Computed values

monoclinic SnMgAt4 (C2/m), 2D sheet, number of layers: 1 | MGGAC | VBM depth below vacuum 5.51 eV
GaMo2C MAX phase, substitutional Br on the C site (Br_C), site fraction 1/8 | DFT-r2SCAN | density of states within about 0.4 eV of the Fermi energy 0.514 states/eV per atom
ZnTa2O6 (Imm2), N substituting for O (site 2 of 3), 1 in 24 | vdW-DF-cx | total spin magnetic moment of the cell 1 μB | highest spin moment of any atom 0.728 μB
tetragonal Nb2WTaSi4P4 (I4mm) | rVV10 | density of states within about 0.4 eV of the Fermi energy 0.242 states/eV per atom
TaAu5 (P4/mmm), neutral Ta vacancy, 24-atom cell, Au-rich | PET-OMat-S (machine-learned potential) | defect formation enthalpy ΔHf 0.96 eV
rhombohedral ScTl2InBr6 (scandium thallium indium bromide) (R3), substitutional S on the Br site (S_Br) (site 2 of 2), site fraction 1/18 | DFT-HSE06 | theoretical widest gap in the density of states around EF 1.537 eV | theoretical HOMO-LUMO energy gap ΔEHL 0.977 eV | total spin magnetic moment of the cell 1 μB | highest spin moment of any atom 0.251 μB
orthorhombic Sr3SeTe2 (Immm), (001) surface plane, 13.8 Å slab | DFT-PBEsol | conduction band minimum below the vacuum level 2.93 eV
trigonal PdPt2NiGe2 (palladium platinum nickel germanide) (P3m1), (11-20) surface plane, 8.0 Å slab | BEEF-vdW | density of states within about 0.2 eV of the Fermi energy 0.584 states/eV per atom